Relaxed structures from a DFT study of AlI3 adsorbed on Al/Rh-terminated RhAl(110) precovered with 5.9 Cl per nm²

They can include metastable forms and reference structures, such as a clean host or a free molecule. Learned potentials proposed many of the starting structures, and made any amorphous part.

A slab (Al33Cl6I3Rh32), relaxed in rev-vdW-DF2 with the first 32 atoms held:
74
Lattice="10.3569 0 0 -3.4523 9.7646 0 0 0 25" pbc="T T F"
Rh 0.863 1.221 6
Al 3.452 1.221 6
Rh 6.042 1.221 6
Al 8.631 1.221 6
Al 0 3.662 6
Rh 2.589 3.662 6
Al 5.178 3.662 6
Rh 7.768 3.662 6
Rh -0.863 6.103 6
Al 1.726 6.103 6
Rh 4.315 6.103 6
Al 6.905 6.103 6
Al -1.726 8.544 6
Rh 0.863 8.544 6
Al 3.452 8.544 6
Rh 6.042 8.544 6
Al 0 0 8.114
Rh 2.589 0 8.114
Al 5.178 0 8.114
Rh 7.768 0 8.114
Rh -0.863 2.441 8.114
Al 1.726 2.441 8.114
Rh 4.315 2.441 8.114
Al 6.905 2.441 8.114
Al -1.726 4.882 8.114
Rh 0.863 4.882 8.114
Al 3.452 4.882 8.114
Rh 6.042 4.882 8.114
Rh -2.589 7.324 8.114
Al 0 7.324 8.114
Rh 2.589 7.324 8.114
Al 5.179 7.324 8.114
Rh 0.883 1.212 10.201
Rh 6.024 1.227 10.225
Al 8.623 1.236 10.218
Rh 2.604 3.646 10.201
Al 5.179 3.655 10.204
Rh 7.771 3.666 10.205
Rh -0.866 6.098 10.205
Al 1.709 6.105 10.218
Rh 4.325 6.11 10.181
Al 6.913 6.096 10.245
Al -1.719 8.546 10.204
Al 3.465 8.536 10.244
Rh 6.037 8.533 10.181
Rh 0.851 8.559 10.225
Al 3.467 1.21 10.276
Al -0.006 3.666 10.252
Rh -0.846 2.426 12.227
Rh 6.03 4.814 12.211
Rh 0.884 4.872 12.227
Rh 2.629 7.251 12.198
Rh -2.529 7.357 12.211
Rh 4.397 9.752 12.198
Al 10.355 0.002 12.306
Al 1.787 2.398 12.344
Al 3.45 4.883 12.306
Rh 4.344 2.407 12.373
Al 6.909 2.445 12.398
Al -0.002 7.318 12.398
Rh -0.822 9.748 12.372
Al 1.803 9.71 12.473
Al 5.229 7.288 12.573
Al 8.587 4.914 12.692
Cl 7.942 1.649 14.278
Cl 0.839 3.062 14.28
Cl 1.091 6.604 14.278
Al 3.584 1.127 14.492
I 4.812 4.047 14.609
I -2.212 8.76 14.609
Cl 4.74 7.633 14.703
Cl 8.456 5.006 14.877
Cl 1.908 9.633 14.94
I 2.804 1.68 16.849

A slab (Al33Cl6I3Rh32), relaxed in rev-vdW-DF2 with the first 32 atoms held:
74
Lattice="10.3569 0 0 -3.4523 9.7646 0 0 0 25" pbc="T T F"
Rh 0.863 1.221 6
Al 3.452 1.221 6
Rh 6.042 1.221 6
Al 8.631 1.221 6
Al 0 3.662 6
Rh 2.589 3.662 6
Al 5.178 3.662 6
Rh 7.768 3.662 6
Rh -0.863 6.103 6
Al 1.726 6.103 6
Rh 4.315 6.103 6
Al 6.905 6.103 6
Al -1.726 8.544 6
Rh 0.863 8.544 6
Al 3.452 8.544 6
Rh 6.042 8.544 6
Al 0 0 8.114
Rh 2.589 0 8.114
Al 5.178 0 8.114
Rh 7.768 0 8.114
Rh -0.863 2.441 8.114
Al 1.726 2.441 8.114
Rh 4.315 2.441 8.114
Al 6.905 2.441 8.114
Al -1.726 4.882 8.114
Rh 0.863 4.882 8.114
Al 3.452 4.882 8.114
Rh 6.042 4.882 8.114
Rh -2.589 7.324 8.114
Al 0 7.324 8.114
Rh 2.589 7.324 8.114
Al 5.179 7.324 8.114
Rh 0.884 1.217 10.205
Rh 6.018 1.235 10.243
Al 8.625 1.24 10.219
Al 5.181 3.649 10.229
Al -0.008 3.678 10.229
Rh 2.616 3.65 10.242
Rh 7.765 3.655 10.199
Rh -0.887 6.101 10.157
Al 1.724 6.103 10.19
Rh 4.328 6.094 10.217
Al -1.729 8.548 10.193
Al 3.463 8.538 10.248
Rh 6.03 8.534 10.183
Rh 0.857 8.572 10.19
Al 3.464 1.226 10.286
Al 6.904 6.088 10.255
Rh -0.862 2.53 12.207
Rh 6.023 4.821 12.247
Rh 0.785 4.989 12.171
Rh 2.531 7.309 12.179
Rh -2.542 7.353 12.21
Rh 4.416 9.762 12.206
Al 10.346 0.019 12.312
Al -0.017 7.324 12.286
Rh -0.851 9.738 12.334
Al 1.76 2.44 12.388
Rh 4.311 2.404 12.439
Al 3.449 4.874 12.427
Al 6.933 2.442 12.458
Al 1.787 9.701 12.473
Al 5.21 7.303 12.62
Al 8.601 4.946 12.831
Cl 2.191 5.594 14.25
Cl 7.759 1.359 14.33
Cl 0.565 2.594 14.302
Al 3.568 1.052 14.502
I -2.158 8.736 14.612
I 5.233 3.818 14.669
Cl 4.899 7.536 14.782
Cl 1.709 9.287 14.923
Cl -1.646 5.076 15.008
I 2.889 1.749 16.839

A slab (Al33Cl6I3Rh32), relaxed in rev-vdW-DF2 with the first 32 atoms held:
74
Lattice="10.3569 0 0 -3.4523 9.7646 0 0 0 25" pbc="T T F"
Rh 0.863 1.221 6
Al 3.452 1.221 6
Rh 6.042 1.221 6
Al 8.631 1.221 6
Al 0 3.662 6
Rh 2.589 3.662 6
Al 5.178 3.662 6
Rh 7.768 3.662 6
Rh -0.863 6.103 6
Al 1.726 6.103 6
Rh 4.315 6.103 6
Al 6.905 6.103 6
Al -1.726 8.544 6
Rh 0.863 8.544 6
Al 3.452 8.544 6
Rh 6.042 8.544 6
Al 0 0 8.114
Rh 2.589 0 8.114
Al 5.178 0 8.114
Rh 7.768 0 8.114
Rh -0.863 2.441 8.114
Al 1.726 2.441 8.114
Rh 4.315 2.441 8.114
Al 6.905 2.441 8.114
Al -1.726 4.882 8.114
Rh 0.863 4.882 8.114
Al 3.452 4.882 8.114
Rh 6.042 4.882 8.114
Rh -2.589 7.324 8.114
Al 0 7.324 8.114
Rh 2.589 7.324 8.114
Al 5.179 7.324 8.114
Rh 0.864 1.228 10.21
Al 3.45 1.223 10.203
Rh 6.031 1.224 10.207
Al 8.638 1.222 10.207
Al -0.004 3.673 10.241
Rh 2.547 3.685 10.219
Al 5.184 3.66 10.233
Rh 7.764 3.662 10.186
Rh -0.883 6.125 10.202
Al 1.715 6.104 10.234
Rh 4.352 6.079 10.218
Al -1.737 8.543 10.234
Rh 0.88 8.536 10.2
Al 3.454 8.532 10.203
Rh 6.053 8.53 10.204
Al 6.899 6.107 10.275
Rh 2.529 0.061 12.173
Rh 4.338 2.397 12.185
Rh 9.413 2.483 12.217
Rh 2.562 7.364 12.193
Rh 4.387 9.703 12.154
Rh 6.041 4.838 12.326
Rh 0.82 4.92 12.3
Al 8.606 4.887 12.314
Rh -2.591 7.344 12.33
Al 6.882 2.392 12.448
Al 3.433 4.88 12.355
Al 0.016 7.384 12.406
Al 0.007 0.032 12.472
Al 1.704 2.48 12.515
Al 5.176 7.281 12.519
Al 5.189 0.004 12.56
Cl 6.787 0.797 14.329
Cl 0.262 9.057 14.341
Cl -0.162 1.352 14.405
Cl 3.098 2.816 14.405
Cl 3.792 7.043 14.417
Cl -2.667 7.739 14.891
I 6.304 4.357 15.082
I 0.302 5.117 15.062
Al 8.265 5.869 15.858
I -1.996 5.988 18.335

A slab (Al33Cl6I3Rh32), relaxed in rev-vdW-DF2 with the first 32 atoms held:
74
Lattice="10.3569 0 0 -3.4523 9.7646 0 0 0 25" pbc="T T F"
Rh 0.863 1.221 6
Al 3.452 1.221 6
Rh 6.042 1.221 6
Al 8.631 1.221 6
Al 0 3.662 6
Rh 2.589 3.662 6
Al 5.178 3.662 6
Rh 7.768 3.662 6
Rh -0.863 6.103 6
Al 1.726 6.103 6
Rh 4.315 6.103 6
Al 6.905 6.103 6
Al -1.726 8.544 6
Rh 0.863 8.544 6
Al 3.452 8.544 6
Rh 6.042 8.544 6
Al 0 0 8.114
Rh 2.589 0 8.114
Al 5.178 0 8.114
Rh 7.768 0 8.114
Rh -0.863 2.441 8.114
Al 1.726 2.441 8.114
Rh 4.315 2.441 8.114
Al 6.905 2.441 8.114
Al -1.726 4.882 8.114
Rh 0.863 4.882 8.114
Al 3.452 4.882 8.114
Rh 6.042 4.882 8.114
Rh -2.589 7.324 8.114
Al 0 7.324 8.114
Rh 2.589 7.324 8.114
Al 5.179 7.324 8.114
Rh 0.843 1.234 10.202
Al 3.437 1.226 10.22
Rh 6.024 1.226 10.194
Al 8.619 1.227 10.223
Al -0.009 3.675 10.241
Rh 2.582 3.675 10.215
Al 5.164 3.675 10.246
Rh 7.756 3.678 10.203
Rh -0.866 6.11 10.214
Al 1.73 6.107 10.245
Rh 4.316 6.102 10.229
Al -1.731 8.55 10.202
Rh 0.858 8.538 10.183
Al 3.452 8.548 10.202
Rh 6.036 8.537 10.189
Al 6.902 6.111 10.251
Rh 2.516 0.023 12.179
Rh 7.718 0.019 12.185
Rh 4.191 2.493 12.225
Rh 9.358 2.519 12.229
Rh 2.534 7.446 12.213
Rh 7.715 7.439 12.229
Rh 5.979 4.94 12.274
Rh 0.785 4.955 12.254
Al 5.116 0.047 12.41
Al 10.291 0.064 12.412
Al 1.659 2.448 12.427
Al 6.836 2.433 12.374
Al 0.036 7.333 12.448
Al 3.428 4.898 12.532
Al 8.609 4.934 12.455
Al 5.204 7.325 12.472
Cl 5.189 1.443 14.321
Cl 0.121 1.596 14.31
Cl 3.973 7.988 14.295
Cl -1.061 8.089 14.295
Cl 2.098 4.742 14.416
Cl 7.207 4.696 14.511
Al 6.947 5.428 16.846
I 6.652 7.925 16.868
I 4.874 4.114 17.344
I -1.166 4.577 17.566

A slab (Al33Cl6I3Rh32), relaxed in rev-vdW-DF2 with the first 32 atoms held:
74
Lattice="10.3569 0 0 -3.4523 9.7646 0 0 0 25" pbc="T T F"
Rh 0.863 1.221 6
Al 3.452 1.221 6
Rh 6.042 1.221 6
Al 8.631 1.221 6
Al 0 3.662 6
Rh 2.589 3.662 6
Al 5.178 3.662 6
Rh 7.768 3.662 6
Rh -0.863 6.103 6
Al 1.726 6.103 6
Rh 4.315 6.103 6
Al 6.905 6.103 6
Al -1.726 8.544 6
Rh 0.863 8.544 6
Al 3.452 8.544 6
Rh 6.042 8.544 6
Al 0 0 8.114
Rh 2.589 0 8.114
Al 5.178 0 8.114
Rh 7.768 0 8.114
Rh -0.863 2.441 8.114
Al 1.726 2.441 8.114
Rh 4.315 2.441 8.114
Al 6.905 2.441 8.114
Al -1.726 4.882 8.114
Rh 0.863 4.882 8.114
Al 3.452 4.882 8.114
Rh 6.042 4.882 8.114
Rh -2.589 7.324 8.114
Al 0 7.324 8.114
Rh 2.589 7.324 8.114
Al 5.179 7.324 8.114
Rh 0.869 1.212 10.19
Al 3.452 1.214 10.218
Rh 6.042 1.219 10.234
Al 8.646 1.218 10.227
Al 5.163 3.624 10.197
Al 0.002 3.668 10.215
Rh 2.579 3.669 10.183
Rh 7.759 3.667 10.208
Rh -0.881 6.121 10.233
Al 1.733 6.119 10.213
Rh 4.336 6.094 10.161
Al 6.921 6.113 10.226
Rh 0.884 8.525 10.244
Al 3.463 8.546 10.223
Rh 6.06 8.534 10.201
Al -1.735 8.536 10.258
Rh 2.533 0.035 12.195
Rh -0.759 2.405 12.179
Rh 4.359 2.377 12.209
Rh 6.005 4.835 12.213
Rh 0.966 4.869 12.176
Rh 2.639 7.332 12.223
Rh 4.436 9.712 12.193
Rh 7.762 7.29 12.334
Al 3.493 4.865 12.363
Al 8.616 4.871 12.432
Al 5.211 7.302 12.373
Al 1.736 2.446 12.507
Al 6.923 2.46 12.527
Al 0.02 7.334 12.603
Al 1.759 9.736 12.571
Al 0.038 0.011 12.844
Cl 6.764 0.833 14.312
Cl 8.697 3.451 14.29
Cl 3.037 2.85 14.374
Cl 0.446 5.851 14.369
Cl 0.207 9.206 14.377
Al 5.773 5.147 14.607
I 3.641 7.025 14.872
Cl 0.043 0.598 14.958
I 7.618 6.994 15.061
I 5.631 3.833 16.746

A slab (Al32Cl6Rh32), relaxed in rev-vdW-DF2 with the first 32 atoms held:
70
Lattice="10.3569 0 0 -3.4523 9.7646 0 0 0 25" pbc="T T F"
Rh 0.863 1.221 6
Al 3.452 1.221 6
Rh 6.042 1.221 6
Al 8.631 1.221 6
Al 0 3.662 6
Rh 2.589 3.662 6
Al 5.178 3.662 6
Rh 7.768 3.662 6
Rh -0.863 6.103 6
Al 1.726 6.103 6
Rh 4.315 6.103 6
Al 6.905 6.103 6
Al -1.726 8.544 6
Rh 0.863 8.544 6
Al 3.452 8.544 6
Rh 6.042 8.544 6
Al 0 0 8.114
Rh 2.589 0 8.114
Al 5.178 0 8.114
Rh 7.768 0 8.114
Rh -0.863 2.441 8.114
Al 1.726 2.441 8.114
Rh 4.315 2.441 8.114
Al 6.905 2.441 8.114
Al -1.726 4.882 8.114
Rh 0.863 4.882 8.114
Al 3.452 4.882 8.114
Rh 6.042 4.882 8.114
Rh -2.589 7.324 8.114
Al 0 7.324 8.114
Rh 2.589 7.324 8.114
Al 5.179 7.324 8.114
Rh 0.867 1.22 10.198
Al 3.448 1.217 10.212
Rh 6.032 1.226 10.228
Al 8.634 1.236 10.223
Al 0.016 3.667 10.239
Rh 2.574 3.664 10.188
Rh 7.773 3.653 10.2
Rh -0.873 6.109 10.228
Al 1.729 6.118 10.222
Rh 4.319 6.102 10.198
Al 6.9 6.1 10.212
Rh 0.869 8.535 10.2
Rh 6.026 8.547 10.188
Al 3.469 8.55 10.239
Al 5.164 3.659 10.255
Al -1.74 8.541 10.255
Rh 7.857 0.043 12.233
Rh 2.56 0.053 12.228
Rh 9.462 2.514 12.216
Rh 0.951 4.925 12.232
Rh 6.012 4.935 12.228
Rh 2.558 7.396 12.216
Rh 4.204 2.43 12.253
Rh 7.656 7.313 12.253
Al 6.824 2.514 12.443
Al -1.699 4.857 12.39
Al 3.489 4.861 12.38
Al -0.081 7.395 12.443
Al -3.414 9.743 12.381
Al 1.754 9.739 12.389
Al 1.682 2.474 12.487
Al 5.133 7.356 12.487
Cl 4.057 0.728 14.274
Cl 7.51 5.614 14.274
Cl 7.347 1.35 14.358
Cl 0.46 2.253 14.422
Cl 0.443 6.231 14.358
Cl 3.911 7.13 14.422
